Calculated properties

zinc-blende SiC, vanadium on the Si site, 3C polytype, charge -1, spin 1, about Td symmetry, nucleus: C with 4 Si at 1.87 to 1.89 Å, 4.78 Å from the atom with the most spin, mean of 12 alike; DD-PBE0 on HSE06 geometries; ¹³C isotropic hyperfine parameter a$_{iso}$ 1.13 MHz; b(¹³C) (where A∥ = a + 2b) 0.16 MHz; integrated spin magnetization in the atom's Voronoi volume 0.001 electrons
Ge(110) with a single hydrogen atom chemisorbed on each first-layer germanium atom, etch step (*Ge)(*GeH)Ge(OH)2 + H2O(g) + H2O(g) → (*GeH)Ge(OH)3 + *GeH + H2O(g) (H2O breaking the Ge-Ge back bond, with a second H2O as the proton's relay; once the site has reacted with 1 H2O), A$_{cell}$ = 1.36 nm²; HSE06-D3(BJ)//r2SCAN+rVV10 with a ωB97M-V cluster correction (remark: r2SCAN+rVV10 missed its lab check on barriers); ΔE‡ relative to the adsorbed reactants 1.23 eV; barrier height relative to the separated reactants 0.26 eV; reverse barrier height measured from the adsorbed product state 0.93 eV
H–Si(100)(2×1) with one Si–H bond per dimer atom, band of the bend of SiH bonded to three Si (8 modes per cell) at the reacting site before the step Si-H* + Hf(OMe)4 → Si-Hf(OMe)3* + MeOH, 1.2 nm² per periodic cell; PBEsol (remark: not checked against measurements; rough, from few k-points); total in-plane IR intensity per cell (both components added) 2300 km/mol
a free-standing (001) film of 6 cation layers cut from anatase (I41/amd) TiO2, 2×2 cell, with 3 NH3 taken up on each face per 57 Å² cell; r2SCAN+rVV10 (remark: not checked against measurements; sensitive to the arrangement of H); relaxation of the metal-layer spacing d_2,3 compared with the bulk crystal (first layer on the side with the higher vacuum energy level) 0.0 %; relaxation of the metal-layer spacing d_3,4 compared with the bulk crystal (first layer on the side with the higher vacuum energy level) 0.0 %; relaxation of the metal-layer spacing d_4,5 compared with the bulk crystal (first layer on the side with the higher vacuum energy level) 0.0 %; relaxation of the metal-layer spacing d_5,6 compared with the bulk crystal (first layer on the side with the higher vacuum energy level) -0.8 %
gallium zinc oxide (amorphous, 2 Ga per 1 Zn), O atom (bonded to 2 Ga and 1 Zn; 2.87 Å from the defect) at interstitial H (charge +1; as a hydroxyl; nearest metals Ga at 2.4 Å, Ga at 2.5 Å, Zn at 2.5 Å, Ga at 2.6 Å and Ga at 3.4 Å); r²SCAN (remark: such values missed their lab check; a learned potential made the glass; includes a lasting rearrangement of the glass); oxygen-17 quadrupolar coupling C_Q 5.75 MHz; electric field gradient asymmetry parameter 0.62
gaseous B(OMe), name: methoxoboron; binary-encounter-Bethe (BEB) theory on G0W0 levels//ωB97X-D3(BJ) (remark: this method missed its lab check); maximum total electron ionization cross section σ$_{max}$ 6.36 Å²
Mn-decorated Σ9 (114)[1$\bar{1}$0] symmetric tilt grain boundary in fcc Ir, substituted for Ir, areal solute concentration 0.8 atoms/nm²; LDA + Landauer transport (remark: the same calculation in r2SCAN missed its lab check on pure metals' clean boundaries; a lower structure may exist; what a magnetic solute adds depends strongly on the functional; may not be converged); RA of the spin-up channel alone 1.12 fΩ m²; spin-down resistance-area product 1.14 fΩ m²
gaseous TaCl4(NSi2H6), name: tetrachloro(disilylamido)tantalum; G0W0@ωB97X-D3(BJ)//ωB97X-D3(BJ) (remark: not checked against measurements); IE of occupied level 19, numbered from the top with degenerate levels merged 25.2 eV; IE of occupied level 20, numbered from the top with degenerate levels merged 26.2 eV